First-principles data

* Ni2MnGa (space group I4/mmm), double counting: fixed, kelvin: 600: r2SCAN+DMFT at 600 K with a fixed double counting, paramagnetic, with an assumed rate for phonons DMFT thermopower in the paramagnetic state at 600 K 1 μV/K